With GAM, we obtain for Y2SeS [R3m] a formation energy from the elements of -1.4 eV per atom.
With rigid-ion Morse (force field), we obtain for Ca2Ge3O8 [C2/m] (remark: without LO-TO splitting) a highest phonon wavenumber at q = 0 (without LO–TO splitting) of 877 cm^-1.
Calculations on RhSrLiF6 [P312] with HISS yield a bulk modulus B_0 of 62 GPa.
Calculations on ZnCaGe [P4/nmm] with SCAN+rVV10 yield a formation energy from the elements of -0.6 eV per atom.
Calculations on ZrVRu2 [P4/mmm] with MACE-MPA-0 (machine-learned potential) yield a bulk modulus B_0 of 198 GPa.
With r²SCAN, we obtain for LaCuZnGa2 [I-4m2] a N(E) within ~0.2 eV of E_F of 0.372 states/eV per atom, a polarization-averaged intraband plasma energy of 5.532 eV, a Drude ħω_p (ab-plane component) of 5.295 eV, a Drude ħω_p (c-axis component) of 5.977 eV, an orientationally averaged ρλ figure of merit of 13.16 10⁻¹⁶ Ω m² and a bulk resistivity × MFP, basal plane of 14.22 10⁻¹⁶ Ω m².
Calculations on ZnAuLu2 [Pm] with MACE-MPA-0 (machine-learned potential) yield a formation energy from the elements of -0.6 eV per atom.
Calculations on InSb3STe3Se2 [Cm] with r2SCAN+D3(BJ) yield a formation energy from the elements of -0.3 eV per atom.